Simulation summary

Calculations on AuPd2In3 (space group P4/mmm) with r2SCAN yield an electrical resistivity at 300 K of 17.7 μΩ cm.
Calculations on hexagonal ordered TiSb0.5P0.5 (space group P63/mmc) (at the lattice parameters of Zr2SbP) with r2SCAN (remark: doubtful) yield an electrical resistivity at 300 K of 68.9 μΩ cm.
With PBEsol, we obtain for tetragonal CaZn3Al4 (space group P4/mmm) an electrical resistivity at 300 K of 10.7 μΩ cm.
With PBEsol, we obtain for monoclinic Ba2ZnIn3 (space group Cm) an electrical resistivity at 300 K of 62.2 μΩ cm.
Calculations on tetragonal LaNiCuSi2 (space group I-4m2) with r2SCAN yield an electrical resistivity at 300 K of 14.3 μΩ cm.
With PBEsol, we obtain for monoclinic AuAg3In2 (space group Pm) an electrical resistivity at 300 K of 10.2 μΩ cm.
Calculations on tetragonal SrNiGe3 (space group I4mm) with PBEsol yield an electrical resistivity at 300 K of 17.9 μΩ cm.
With PBEsol, we obtain for orthorhombic ZrV2C2 (space group Immm) an electrical resistivity at 300 K of 15.2 μΩ cm.
Calculations on cubic Ba2ZrNbO6 (space group Fm-3m) (at a pressure of 2 GPa) with r2SCAN yield an electrical resistivity at 300 K of 15.8 μΩ cm.
Calculations on tetragonal Ti2AuZn (space group I4/mmm) with PBEsol yield an electrical resistivity at 300 K of 23.2 μΩ cm.
Calculations on tetragonal WPt3 (space group I4/mmm) with PBEsol yield an electrical resistivity at 300 K of 17.0 μΩ cm.
With r2SCAN, we obtain for Ca2PdRh (space group Fm-3m) (on the lattice of Ca2PdAu) an electrical resistivity at 300 K of 6.2 μΩ cm.